tetragonal Zr2Zn (#139) by r2SCAN meta-GGA -> atomic volume 20.4 A^3/atom
monoclinic MgCd2Te3 (#9) by r²SCAN+rVV10 -> total magnetic moment per atom 0.00 μB per atom
tetragonal Sr8TiSb (#129) by r2SCAN meta-GGA -> crystal density 2.97 g/cc, crystal binding energy relative to isolated atoms 2.38 eV atom⁻¹, density of states at the Fermi level 0.66 per eV per atom
rhombohedral MgSb2Te4 (#166) by perturbation theory (r²SCAN) -> high-frequency dielectric constant used as input to AMSET 20.0